formula, symmetry, case, functional, remark, electron affinity (EA) [eV]
powellite (calcium molybdenum oxide), -, "(001) surface plane, 5.7 Å film", PBE, -, 3.6
Cr₂F₃Cl₃, -, "cobalt replacing chromium (Co_Cr) in a sheet, 12.5% Co", PBEsol, doubtful: the result may owe much to the strain of another method's geometry, 5.9
AuHO2, Pmn21, "sheet, 2 layers", LDA, -, 5.7
GST-124 (GeSb₂Te₄), R3m, "freestanding sheet, 1 layer", LDA, doubtful, 4.5
Bi2Sb2SeTe2S3, -, sheet, revPBE+D3(BJ), -, 4.8
Cd3F2Br4, I4/mmm, "(100) surface, 4.0 Å film", PBEsol, -, 4.7
Mg₂CaSb₂, P-3m1, "(10-11) surface plane, 10.6 Å film", PBE+D3, -, 3.9
InGaSSe, P63mc, "sheet, 2 layers", PBE+D3(BJ), -, 4.7
HfZrO4, I41/a, "(110) surface, 3.6 Å film", LDA, -, 2.9
Ge3SSeTe, -, sheet, LDA, doubtful, 5.8
Mo₂S₃Te, -, freestanding sheet, RPBE, doubtful, 4.5
CdI2-type magnesium diiodide, P-3m1, "freestanding sheet, 3 layers", HSE06@PBE, -, 2.4